Simulation summary

[r²SCAN] hexagonal La2O3 (P-3m1), Hf migration by the vacancy mechanism, path: the lowest for long-range travel within one plane, on La's site, paired with a vacancy of La, charge -2 (remark: a rival form or path lies close; not checked against measurements): lowest principal value of the migration dipole tensor, P_saddle − ⟨P_ground⟩ with the ground state averaged over its orientations (positive when it dilates the lattice) = 5.3 eV, intermediate principal value of the saddle-point elastic dipole tensor relative to the orientation-averaged ground state (positive = expansive) = 8.4 eV, largest eigenvalue of ΔPij = Pij(saddle) − ⟨Pij(ground state)⟩ averaged over orientations (positive for lattice expansion) = 24.7 eV
[HSE] 4H-SiC (P6_3mc), vacancy-mediated arsenic diffusion on the silicon sublattice, path: the lowest for long-range travel, charge +1 (remark: a change of spin could lower the barrier; a rival form or path lies close; not checked against measurements): lowest principal value of the migration dipole tensor, P_saddle − ⟨P_ground⟩ with the ground state averaged over its orientations (positive when it dilates the lattice) = -3.8 eV, intermediate principal value of the saddle-point elastic dipole tensor relative to the orientation-averaged ground state (positive = expansive) = 19.9 eV, largest eigenvalue of ΔPij = Pij(saddle) − ⟨Pij(ground state)⟩ averaged over orientations (positive for lattice expansion) = 28.8 eV
[r²SCAN] C54 TiSi2 (Fddd), interstitial oxygen diffusion, path: the lowest for long-range travel along one line (remark: a rival form or path lies close; not checked against measurements): lowest principal value of the migration dipole tensor, P_saddle − ⟨P_ground⟩ with the ground state averaged over its orientations (positive when it dilates the lattice) = -9.4 eV, intermediate principal value of the saddle-point elastic dipole tensor relative to the orientation-averaged ground state (positive = expansive) = 2.5 eV, largest eigenvalue of ΔPij = Pij(saddle) − ⟨Pij(ground state)⟩ averaged over orientations (positive for lattice expansion) = 9.2 eV
[HSE] diamond-cubic Ge (Fd-3m), interstitial vanadium diffusion, path: the lowest for long-range travel, charge +1 (remark: a doubtful electronic state; the same calculation in r2SCAN missed its lab check): lowest principal value of the migration dipole tensor, P_saddle − ⟨P_ground⟩ with the ground state averaged over its orientations (positive when it dilates the lattice) = 2.1 eV, intermediate principal value of the saddle-point elastic dipole tensor relative to the orientation-averaged ground state (positive = expansive) = 3.6 eV, largest eigenvalue of ΔPij = Pij(saddle) − ⟨Pij(ground state)⟩ averaged over orientations (positive for lattice expansion) = 5.3 eV
[GGA-PBEsol] HfO2 (Pca21), Mo migration by the interstitial mechanism, path: the lowest for long-range travel along one line, charge +2 (remark: a change of spin could lower the barrier; a rival form or path lies close; not checked against measurements): lowest principal value of the migration dipole tensor, P_saddle − ⟨P_ground⟩ with the ground state averaged over its orientations (positive when it dilates the lattice) = -16.6 eV, intermediate principal value of the saddle-point elastic dipole tensor relative to the orientation-averaged ground state (positive = expansive) = 3.2 eV, largest eigenvalue of ΔPij = Pij(saddle) − ⟨Pij(ground state)⟩ averaged over orientations (positive for lattice expansion) = 10.7 eV
[GGA-PBEsol] beta-Ga2O3 (C2/m), vacancy-mediated zirconium diffusion on the gallium sublattice, path: the lowest for long-range travel along one line, charge -2 (remark: depends on the cell's size; a rival form or path lies close; not checked against measurements): lowest principal value of the migration dipole tensor, P_saddle − ⟨P_ground⟩ with the ground state averaged over its orientations (positive when it dilates the lattice) = -7.0 eV, intermediate principal value of the saddle-point elastic dipole tensor relative to the orientation-averaged ground state (positive = expansive) = -1.5 eV, largest eigenvalue of ΔPij = Pij(saddle) − ⟨Pij(ground state)⟩ averaged over orientations (positive for lattice expansion) = 15.1 eV
[r²SCAN] wurtzite GaN (P6_3mc), interstitial tantalum diffusion, path: the lowest for long-range travel within one plane, charge +2 (remark: a rival form or path lies close; the supercell may bias an open shell's anisotropy; not checked against measurements): lowest principal value of the migration dipole tensor, P_saddle − ⟨P_ground⟩ with the ground state averaged over its orientations (positive when it dilates the lattice) = -6.1 eV, intermediate principal value of the saddle-point elastic dipole tensor relative to the orientation-averaged ground state (positive = expansive) = 0.9 eV, largest eigenvalue of ΔPij = Pij(saddle) − ⟨Pij(ground state)⟩ averaged over orientations (positive for lattice expansion) = 12.7 eV
[r²SCAN] Nb (Im-3m), interstitial carbon diffusion, path: the lowest for long-range travel (remark: an unconfirmed saddle; the same calculation in PBEsol missed its lab check): lowest principal value of the migration dipole tensor, P_saddle − ⟨P_ground⟩ with the ground state averaged over its orientations (positive when it dilates the lattice) = -4.6 eV, intermediate principal value of the saddle-point elastic dipole tensor relative to the orientation-averaged ground state (positive = expansive) = 3.7 eV, largest eigenvalue of ΔPij = Pij(saddle) − ⟨Pij(ground state)⟩ averaged over orientations (positive for lattice expansion) = 3.7 eV